Crystal & Symmetry & Method & Formation energy [eV/atom] & experimental value \\
\hline
PtI2 & Pnnm, orthorhombic & r2SCAN+D4 & -0.14 & PtI2 (phase not stated): formation enthalpy -17.15 kJ/mol (298 K) \\
AlNaBr4 & I41/a, tetragonal & DFT-r2SCAN & -1.46 & - \\
Zr2MnLi2I12 & P312, trigonal & r2SCAN+rVV10 & -1.04 & - \\
ZnNiMgSi & P63mc, hexagonal & DFT-r2SCAN & -0.29 & - \\
double perovskite AgCs2AsCl6 & - & HSE06+D3 & -1.42 & - \\
Cs3BN2 & C2/c, monoclinic & r2SCAN+rVV10 & -0.57 & - \\
Ir2AgS4 & Fd-3m, cubic & DFT-PBEsol & -0.38 & - \\
ThMgN2 & I41/amd, tetragonal & DFT-r2SCAN & -1.34 & - \\